Computed values

Formula; Space group; Functional; G-modulus [GPa]; Elastic modulus [GPa]; ν; Density ρ [g/cm³]; Bulk modulus of elasticity [GPa]; Universal anisotropy
anti-Ruddlesden-Popper Sr4P2O; I4/mmm; r²SCAN+rVV10; 38.0; 93.1; 0.22; 3.90; 56.2; 0.20
tetragonal Ga₃Nb₅; I4/mcm; r2SCAN meta-GGA; 98.6; 249; 0.26; 8.27; 176; 0.09